Computed values

| Crystal | System | Theory | Remark | Result |
|---|---|---|---|---|
| CF₂ on Rh(100) | - | optB88-vdW//rev-vdW-DF2 | the same calculation in rev-vdW-DF2 missed its lab check | formation energy relative to HF(g), CH₄(g) and H₂(g) 1.60 eV |
| Cp adsorbed on Al-terminated D023-ZrAl3(110) | - | RPBE//rev-vdW-DF2 | the same calculation in rev-vdW-DF2 missed its lab check | formation energy relative to CH₄(g) and H₂(g) 6.13 eV |
| Al(CH₃)₂ClI adsorbate on Al/Cu-terminated θ-phase CuAl₂(101) | - | rev-vdW-DF2 | this method missed its lab check | formation energy (reference states: Al(s), CH₄(g), HCl(g), HI(g), H₂(g)) -2.35 eV |
| CH₂CH₂I adsorbed on Ru(0001) already carrying 2.0 CH₂CHCHCH₂ adsorbates per square nanometre | slab area 1.02 × 10⁻¹⁴ cm² per cell | r²SCAN+rVV10//rev-vdW-DF2 | the same calculation in rev-vdW-DF2 missed its lab check on clean surfaces; an adsorbed state may be short-lived | formation energy relative to CH₄(g), HI(g) and H₂(g) 0.84 eV |
| c-CCCH₂CH₂CHCHCH₂CH₂/Ir(100) | - | rev-vdW-DF2 | this method missed its lab check | formation energy relative to CH₄(g) and H₂(g) 5.59 eV |
| Si on Hf's site near the interface of monoclinic HfO2(001) on amorphous SiO2 | 5.8 Å into the monoclinic HfO2 from interface 1, at a site bonded to 7 O, Fermi level at the VBM of monoclinic HfO2, against Si and hcp Hf | hybrid DFT (HSE06) | one site in one model; includes a wider rearrangement of the stack; a hybrid's energy for a metal is a doubtful reference; not checked against measurements | formation energy of the defect with charge q = +2 2.27 eV |
| As on Si's site near the interface of SiO2 on Si(001) (model 3) | 1.6 Å into the amorphous SiO2 from interface 2, at a site bonded to 4 O, Fermi level at the VBM of Si, against grey As and Si | hybrid DFT (HSE06) | one site in one model; not converged with the cell's size; not checked against measurements | formation energy of the defect with charge q = +1 5.23 eV |
| substitutional P at the Si site near the interface between SiO₂ and the polar faces of 4H-SiC | 2.3 Å into the amorphous SiO2 from interface 2, the C face, (000-1), of 4H-SiC against SiO2, at a site bonded to 1 C + 3 O, Fermi level at the VBM of 4H-SiC, against black P and Si | hybrid DFT (HSE06) | one site in one model; its depth differs with its charge; not checked against measurements | formation energy of the defect with charge q = +1 0.27 eV |
| interstitial H near the Ge(111)/GeO₂ interface | 5.8 Å into the amorphous GeO2 from interface 1, bonded to 1 O at charge +1, bonded to 1 O at charge -1, Fermi level at the VBM of Ge, against H2 molecules | HISS | one site in one model; includes a wider rearrangement of the stack; the H stays a proton, with its electrons on the stack's own atoms; not checked against measurements | formation energy of the defect with charge q = -1 1.91 eV |
| SiH3 adsorbed on Si-terminated NiSi2(111) precovered with 1.7 PF3 per nm² | 1.15 nm² cell | r²SCAN+rVV10//rev-vdW-DF2 | the same calculation in rev-vdW-DF2 missed its lab check on clean surfaces; an adsorbed state may be short-lived | formation energy relative to SiH₄(g) and H₂(g) -0.79 eV; change in adsorption energy relative to the clean surface (positive = weaker binding) -0.03 eV |
| Al(CH3)Cp adsorbed on Al/Ru-terminated RuAl(110) | - | r²SCAN+rVV10//rev-vdW-DF2 | the same calculation in rev-vdW-DF2 missed its lab check; an adsorbate's ring lies on the surface, and has nearly left its metal; some starts fell apart, so it may be short-lived; the slab's lower magnetic state isn't used | reaction energy of formation from solid aluminum, gaseous CH₄ and gaseous H₂ 4.27 eV |
| interstitial H near the interfaces of the ZrO₂/SiO₂/Si(001) structure | 0.7 Å into the amorphous SiO2 from interface 2, the first interface of SiO2 with ZrO2, bonded to 1 O at charge +1, bonded to 2 Zr at charge -1, Fermi level at the VBM of Si, against H2 molecules | hybrid DFT (HSE06) | one site in one model; the H stays a proton, with its electrons on the stack's own atoms; not checked against measurements | formation energy of the defect with charge q = 0 1.03 eV |
| single O vacancy near where Al₂O₃ meets the In-terminated (001) face of InP | 0.1 Å into the amorphous Al2O3 from interface 1, the upper cation-terminated (001) face of InP against Al2O3, at a site bonded to 1 Al + 2 In, Fermi level at the VBM of InP, against O2 molecules | DFT (r2SCAN) | one site in one model; includes a wider rearrangement of the stack; a charge may be bound only by the small cell; not checked against measurements | formation energy of the defect with charge q = -1 6.01 eV |
| substitutional N on the O site near the interface of SiO₂ on the polar faces of Al₀.₂₅Ga₀.₇₅N | 2.5 Å into the amorphous SiO2 from interface 2, the N face, (000-1), of Al0.25Ga0.75N against SiO2, at a site bonded to 2 Si, Fermi level at the VBM of Al0.25Ga0.75N, against N2 molecules and O2 molecules | hybrid DFT (HSE06) | one site in one model; not checked against measurements | formation energy of the defect with charge q = +1 3.65 eV; formation energy of the defect with charge q = 0 5.03 eV; formation energy of the defect with charge q = -1 7.40 eV |
| interstitial H atom close to the interface of amorphous Al₂O₃ with single-layer MoS₂ | 0.4 Å into the monolayer MoS2 from interface 1, bonded to 1 O at charge +1, bonded to 1 S at charge -1, Fermi level at the VBM of monolayer MoS2, against H2 molecules | HISS | one site in one model; not checked against measurements | formation energy of the defect with charge q = -1 3.30 eV |
| SiH₃* on Mo(110) with C5H5 preadsorbed at 2.3 nm⁻² | slab area 1.75 × 10⁻¹⁴ cm² per cell | rev-vdW-DF2 | this method missed its lab check on clean surfaces | formation energy relative to SiH₄(g) and H₂(g) -2.25 eV |